Formula, Symmetry, System, Method, Remark, Result
"tantalum-doped rutile GeO2 (P42/mnm), 6.25% Ge-site substitution, 2.2×10²¹ cm⁻³", -, "periodic charge-neutral doping, pristine r2SCAN lattice constants, SOC not included", TASK on r²SCAN geometries, not checked against measurements; other states lie between the host-like edges, theoretical gap between the doped cell's filled and empty bands (at the sampled k-points) 0.167 eV
NbAl3, "I4/mmm, tetragonal", "D0₂₂, equal biaxial tensile strain within the (110) plane, zero stress along the plane normal", r²SCAN, -, distance between the Al-Al neighbours that the load stretches most (at 10% biaxial strain) 2.981 Å; distance between the Al-Al neighbours that the load stretches most (at 12% biaxial strain) 3.035 Å
hydroxylated (-111) surface of monoclinic ZrO2 with 4.5 bridging OH groups per nm², -, "surface Zr atom (bonded to 2 H and 6 O; 1.7 Å below the adsorbate-free surface's top heavy atom) beside intact adsorbed SiH3(NiPr2), adsorbed at a surface density of 0.75 × 10¹⁴ per cm²", PBEsol ΔSCF on r²SCAN+rVV10 geometries, "its lab check passed, but had no case like this; its calibration, in a metal, may not carry over; a bond of the surface opens; less sure for a transition metal in a compound", "core-level Zr 3d5/2 binding energy (from the vacuum level of the adsorbate-free surface, calibrated to one measured line) 185.30 eV"
gas-phase dissociative electron attachment e⁻ + W(CO)5(PMe3) → W(CO)4(PMe3)⁻ + CO, -, -, ωB97M-V//ωB97X-D3(BJ), not checked against measurements, thermochemical threshold energy at 0 K 0.42 eV
HfN, Fm-3m, "Ar migration by the interstitial mechanism, at rest Ar takes a site of N and pushes that atom out", r²SCAN+rVV10 + harmonic transition-state theory on rescaled r²SCAN geometries and vibrations, "not checked against measurements; the small cell strains the interstitial, raising its energy; the small cell strains the saddle, raising its energy; one saddle of the network is mostly a move of host atoms, with an assumed prefactor; most of the impurity would be trapped at vacancies, so a measured diffusivity would be lower", log10 of the diffusivity in m²/s (100 °C) -36.0; log10 of the diffusivity in m²/s (400 °C) -23.0; log10 of the diffusivity in m²/s (800 °C) -16.9; activation energy of diffusion (Arrhenius slope at 400 °C) 2.17 eV; log10 of the diffusion prefactor D0 in m²/s (400 °C) -6.7
insertion reaction SiHCl3 + GeH2 → GeH2ClSiHCl2 in the gas phase, -, -, PBE0-D3(BJ)//ωB97X-D3(BJ), the same calculation in ωB97M-V missed its lab check on activation energies, "activation enthalpy at 298 K (from separated reactants, singlet path) -9.3 kJ/mol"
gaseous PbCl2, -, name: lead dichloride, binary-encounter-Bethe (BEB) theory on Hartree-Fock orbitals with an ωB97M-V threshold, "this method missed its lab check; too low, as an outer core shell is left out", peak total electron-impact ionization cross section 10.5 Å²
amorphous In-Ga-Zn oxide (In:Ga:Zn = 3:2:1), -, nearest metal to an H on metal at an O vacancy holding one H (charge +1), HSE06 ΔSCF on r²SCAN geometries, not checked against measurements; a learned potential made the glass; some sites include a lasting rearrangement of the glass, scatter (1σ) of the core-level Ga 2p binding-energy shift (over 13 sites where that is Ga) 0.30 eV; scatter (1σ) of the core-level In 3d binding-energy shift (over 10 sites where that is In) 0.30 eV
gaseous InHBr, -, name: bromohydridoindium, binary-encounter-Bethe (BEB) theory on G0W0 levels//ωB97X-D3(BJ), this method missed its lab check, peak total electron-impact ionization cross section 9.51 Å²
the reaction Zn(C2H5)2Cl* → Zn(C2H5)2* + Cl* on W(110), -, -, harmonic transition-state theory on rev-vdW-DF2, "this method missed its lab check on barriers; a bond is so stretched that an adsorbate may be little more than its pieces; no saddle, as the path falls straight to the products", log10 of the forward rate constant in s⁻¹ (200 °C) 12.8; log10 of the forward rate constant in s⁻¹ (300 °C) 12.7; log10 of the forward rate constant in s⁻¹ (400 °C) 12.7
"Si(110), with one H on each top Si atom", -, "etch step (*Si)(*SiH)SiBr2 + HBr(g) → (*SiH)SiBr3 + *SiH (HBr breaking the Si-Si back bond; once the site has reacted with 1 HBr), 1.25 nm² cell", r²SCAN+rVV10, -, Si-Br distance at the transition state (a bond that the reaction forms) 2.71 Å; Si-H distance at the transition state (a bond that the reaction forms) 2.57 Å; Br-H distance at the transition state (a bond that the reaction breaks) 1.53 Å; Si-Si distance at the transition state (a bond that the reaction breaks) 3.86 Å
"amorphous multicomponent oxide with In, Ga and Zn cations in a mole ratio of 4:2:3", -, "O atom (neighbours Ga at 1.87 Å (which has 4 O), In at 2.13 Å (4 O), In at 2.28 Å (6 O), In at 2.40 Å (6 O); H at 2.15 Å; 2.15 Å from the defect) at an O vacancy with one H 2.2 Å away (charge -1; as H on metal; the missing O was bonded to 2 In and 2 Ga; the metals nearest to the vacant site are In at 1.5 Å, Zn at 1.7 Å, In at 2.3 Å, Ga at 2.8 Å and Ga at 3.7 Å)", r²SCAN ΔSCF, "not checked against measurements; a learned potential made the glass; metals trap two of the electrons, and in HSE06 such forms are almost never as stable as charge +1; without the cell's charged background, about 0.2 eV higher per unit of positive charge", core-level O 1s binding-energy shift (relative to its element's mean in the defect-free film) -0.20 eV
amorphous oxide of In and Ga in the atomic ratio 1:5, -, "Ga atom (bonded to 4 O; 2.63 Å from the defect) at interstitial H (charge +1; as a hydroxyl; nearest metals Ga at 2.4 Å, Ga at 2.6 Å, Ga at 2.7 Å, In at 2.8 Å and In at 2.9 Å)", LAK on r²SCAN geometries, such values missed their lab check; a learned potential made the glass, quadrupole coupling C_Q of ⁷¹Ga 12.3 MHz
InGaZnO4 (R3m) with Br on 6.25% of the O sites (3.1×10²¹ cm⁻³), -, "crystal with Ga and Zn in separate layers, periodic array of neutral dopants, site beside 1 Ga and 3 Zn, at the undoped r2SCAN lattice, site symmetry 3m, no spin-orbit coupling", HSE06 on r²SCAN geometries, not checked against measurements; the structure may be peculiar to so small a cell, number of free electrons per dopant 1
gaseous FeCl2(CO)3, -, name: tricarbonyldichloroiron, r²SCAN-D4//ωB97X-D3(BJ), "not checked against measurements; a ground state's spin is unsure; this method's vertical and adiabatic electronic energies are in an impossible order, so at least one is poor", adiabatic electron affinity 3.86 eV
4H-SiC, P63mc, "interstitial Au, 4H polytype, charge +2, spin 1/2, about Cs symmetry, nucleus: C with 4 Si at 1.88 to 1.89 Å, 2.86 Å from the atom with the most spin", r²SCAN on HSE06 geometries, -, net spin on the atom (in its Voronoi cell) 0.037 electrons
"amorphous multicomponent oxide with In, Ga and Zn cations in a mole ratio of 2:3:1", -, O atom (of those within 4 Å) whose 1s level changes most at an O vacancy holding one H (charge -1; with two electrons trapped on metals), r²SCAN ΔSCF, "not checked against measurements; a learned potential made the glass; without the cell's charged background, about 0.2 eV higher per unit of positive charge; some sites may ionize in a larger cell; some sites aren't minima in HSE06; some sites include a lasting rearrangement of the glass; most sites are probably less stable than at charge +1", "core-level O 1s binding-energy shift (relative to its element's mean in the defect-free film, mean over the 3 sites where it's bonded to 1 In and 2 Ga) -0.38 eV; core-level O 1s binding-energy shift (relative to its element's mean in the defect-free film, mean over the 3 sites where it's bonded to 1 In, 1 Ga and 1 Zn) -0.34 eV"
gaseous InMeI2, -, name: diiodo(methyl)indium, binary-encounter-Bethe (BEB) theory on G0W0 levels//ωB97X-D3(BJ), this method missed its lab check, peak total electron-impact ionization cross section 18.5 Å²
amorphous oxide of Ga and Zn in the atomic ratio 2:1, -, "O atom (bonded to 2 Ga and 1 Zn at 1.83 to 1.98 Å) (the higher in coupling of 2 such), non-defective cell, melt-quench realization 8", r²SCAN, such values missed their lab check; a learned potential made the glass, quadrupole coupling C_Q of ¹⁷O 5.48 MHz; field-gradient asymmetry η 0.69
GaN (P63mc) with Sn on 6.25% of the N sites (2.7×10²¹ cm⁻³), -, "periodic array of neutral dopants, at the undoped r2SCAN lattice", r²SCAN, not checked against measurements, mean linear lattice strain if the cell were freed 2.288 %; lattice strain along c if the cell were freed 3.287 %; lattice strain perpendicular to c if the cell were freed 1.789 %; linear lattice strain per dopant density 8.33 Å³; theoretical change in the band gap from the dopants' lattice strain alone -0.510 eV
gaseous BMe2(tBu), -, name: (tert-butyl)dimethylborane, G0W0@ωB97X-D3(BJ)//ωB97X-D3(BJ), -, "binding energy of occupied level 1 (counted from the highest, with levels of like energy grouped) 10.1 eV; binding energy of occupied level 2 (counted from the highest, with levels of like energy grouped) 10.8 eV; binding energy of occupied level 3 (counted from the highest, with levels of like energy grouped) 11.7 eV; binding energy of occupied level 4 (counted from the highest, with levels of like energy grouped) 12.0 eV; binding energy of occupied level 5 (counted from the highest, with levels of like energy grouped) 13.1 eV; binding energy of occupied level 6 (counted from the highest, with levels of like energy grouped) 13.5 eV"
clean InSb(110), -, "reaction AsH3(g) → AsH2* + H* (dissociative adsorption; AsH2 goes to the In atom and H to the Sb atom) at two bonded surface atoms (bare In and bare Sb), 1.80 nm² cell", RPBE//r²SCAN+rVV10, not checked against measurements, "adsorption energy before reaction (negative if bound) -0.04 eV; reaction energy (from the separated reactants to the product) 0.34 eV; reaction energy (from the separated reactants to the product, at the best site found) 0.04 eV"
gaseous Bi(C10H21O)3 (C10H21O has SMILES CC(C)C([O-])(C(C)C)C(C)C), -, "derived from the crystal (space group P21/c, 4 formula units per primitive cell)", rev-vdW-DF2, -, dipole moment 2.72 D; mean Bi-O bond length 2.098 Å
Pd_3/F-TiN(111) (full F layer on the next N sites), -, "best structure from the search, no reaction with the substrate", r²SCAN+rVV10, this method missed its lab check; rests on an intact structure that is metastable against reacting with the surface; this method wrongly makes the bulk metal magnetic; an idealized termination, energy per atom relative to the bulk metal 2.72 eV
O vacancy near the interfaces of HfO2 over SiO2 on Si(001), -, "0.4 Å into the a-SiO2 layer from interface 3, its second interface with HfO2, bonded to 2 Hf and 1 Si", HSE, one site in one model; a metastable level; not converged with the cell's size; this method missed its lab check, mass-weighted displacement ΔQ between the charge states (+2/+1) 6.7 amu^½ Å
clean (10-10) facet of AlN, -, "etch step SOCl2(g) → Cl (on 1 Al) + SOCl (on 1 Al and 1 N), with the surface's Al-N formed, and Al-N parted (SOCl2 breaking its S-Cl bond), simulation box with 0.93 nm² in-plane area", HSE06-D3(BJ)//r²SCAN+rVV10, not checked against measurements; a lower product lies off this path; crowded by its periodic images, reaction energy (from the separated reactants to the product) -5.20 eV
"aqueous cleavage of the Ge-Si bond of Ge(OH)2-Si on an edge of a ten-atom cage cut from silicon and capped with H, as on a (100) face, with Si elsewhere (a cluster model of SiGe) by HF", -, "3 additional explicit water molecules, 1 M etchant, associative mechanism", r²SCAN-D4/SMD//B3LYP-D4, "this method missed its lab check; no saddle was found, so a constrained structure stands in for it", "Gibbs energy of the second transition state relative to the separated reactants (Ge-Si breaks, 25 °C) 120.8 kJ/mol"
"amorphous multicomponent oxide with In, Ga and Zn cations in a mole ratio of 2:1:2", -, "O atom (bonded to 2 In and 1 Zn; 2.66 Å from the defect) at interstitial H (charge -1; as H on metal; nearest metals Ga at 1.6 Å, Ga at 1.9 Å, Zn at 3.1 Å, In at 3.1 Å and Ga at 3.4 Å)", HSE06 on r²SCAN geometries, such values missed their lab check; a learned potential made the glass; usually not the lowest form at this charge; includes a lasting rearrangement of the glass, quadrupole coupling C_Q of ¹⁷O 2.55 MHz
RhAl, "Pm-3m, cubic", "vacancy-mediated migration of Os, from substitutional Os on the Al sublattice plus an Al vacancy, the most stable pair having Os on an Rh site", optB86b-vdW on r²SCAN geometries, not checked against measurements; the host rearranges differently round the pair and the lone vacancy, solute-vacancy binding energy (positive if they attract) 0.69 eV
the reaction Rh(MeCp)(chd)* → Rh(cyclo[C(CH2)CHCHCHCH])(chd)* + H* on Rh(211) precovered with 1.7 (MeCp) per nm², -, "1.78 nm² cell, chd: 1,3-cyclohexadiene", harmonic transition-state theory on optB88-vdW//rev-vdW-DF2, "the same calculation in rev-vdW-DF2 missed its lab check on clean surfaces' barriers; an adsorbed state may be short-lived; the layer has a lower arrangement that the search missed; may be too fast, as any rise to the separated fragments isn't counted", log10 of the forward rate constant in s⁻¹ (200 °C) 6.8; log10 of the forward rate constant in s⁻¹ (300 °C) 7.8; log10 of the forward rate constant in s⁻¹ (400 °C) 8.6
TaN, "P-62m, hexagonal", "vacancy-mediated migration of Li, occupying the Ta lattice site, associated with a missing Ta atom", optB86b-vdW on r²SCAN geometries, not checked against measurements; a structure wasn't relaxed in its final electronic state; activation energies built on it missed their lab check, migration barrier (within the (001) plane) 4.06 eV; upper bound on the migration barrier (in all three dimensions) 4.52 eV; top of the highest hop in which the guest moves (above the lowest guest-vacancy pair) 1.28 eV
amorphous oxide of In and Zn in the atomic ratio 2:1, -, metal atom (of those within 4 Å) whose 1s level changes most at an O vacancy (charge +2), HSE06 ΔSCF on r²SCAN geometries, "not checked against measurements; a learned potential made the glass; without the cell's charged background, about 0.2 eV higher per unit of positive charge; some sites include a lasting rearrangement of the glass", "core-level Zn 2p binding-energy shift (relative to its element's mean in the defect-free film, mean over 11 sites where that is Zn) 0.33 eV; core-level Zn 2p binding-energy shift (relative to its element's mean in the defect-free film, lowest of 11 sites where that is Zn) -0.21 eV; core-level Zn 2p binding-energy shift (relative to its element's mean in the defect-free film, highest of 11 sites where that is Zn) 0.75 eV; core-level Zn 2p binding-energy shift (relative to its element's mean in the defect-free film, mean over the 5 sites where it's bonded to 3 O) 0.63 eV; core-level Zn 2p binding-energy shift (relative to its element's mean in the defect-free film, mean over the 5 sites where it's bonded to 4 O) 0.14 eV"